First-principles data

Crystal  Symmetry  Case  Functional  Remark  Result  observed
monoclinic In5 S7 Tl1  P2₁/m, no. 11  -  DFT (r2SCAN)  -  formation energy per atom -0.74 eV atom⁻¹  -
monoclinic Cd1 Mg5 S6  C2/m, no. 12  Cr on the Cd site  the study of a defect in HSE06 (with r2SCAN's lattice and size correction)  -  donor level below the CBM (HSE06) 1.48 eV; acceptor transition level of the defect above the valence band maximum (HSE06) 2.93 eV; deepest defect transition level measured from the nearer of the VBM and CBM (HSE06) 1.48 eV  -
Ta5GeSi2  I4/mcm  (102) surface  DFT (r2SCAN)  -  work function Φ 4.27 eV  -
Pd2Te  Pnma  interstitial N  DFT (r2SCAN)  -  binding energy (BE) of one additional N atom -2.66 eV; lattice volume expansion due to a single nitrogen interstitial 12.5 Å^3; net cell magnetic moment change ΔM for one added N atom 0.00 μ_B  -
monoclinic C1 N3 Zr4  C2/m, no. 12  -  DFT (r2SCAN)  -  mass per unit volume 7.06 g/cm3; energy above the lowest-energy combination of other phases 1 meV atom⁻¹; cohesion energy 7.34 eV atom⁻¹; total DOS at the Fermi energy 0.30 per eV per atom  -
Ti2W  P-3m1  -  DFT (r2SCAN)  -  surface energy of the most stable facet and termination 2.10 J/m^2; work function of the most stable termination of the lowest-energy surface 4.26 eV  -
tetragonal Ba6 Ga2 O10  I4/m, no. 87  -  DFT (r2SCAN)  -  volume per atom 17.9 Å3/atom  -
zinc-blende MgTe  -  interstitial C atom  r2SCAN+rVV10, against HSE06's band edges  -  donor level below the CBM 2.58 eV; acceptor charge transition level referenced to the VBM 2.17 eV; depth of the defect's deepest level from the nearer band edge 1.16 eV  -
tetragonal Cl2 Er2 O5 Sr3  I4/mmm, no. 139  -  hybrid DFT (HSE06)  4f levels left out  calculated energy band gap 4.87 eV  -
cubic PbTiO₃  Pm3̄m, no. 221  -  DFT (r2SCAN)  -  ε_∞ (r2SCAN) 7.59  PbTiO3 (P4mm): electronic permittivity = 7 (300 K)
cubic C3 Sc4  I4̄3d, no. 220  interstitial Fe atom  DFT (r2SCAN)  with the framework broken  binding energy (BE) of one additional Fe atom -3.88 eV  -
monoclinic Fe1 Na1 Nd1 O6 W1  P2₁, no. 4  -  hybrid DFT (HSE06)  -  mass per unit volume 6.93 g/cm3; energy above the lowest-energy combination of other phases -5 meV atom⁻¹  -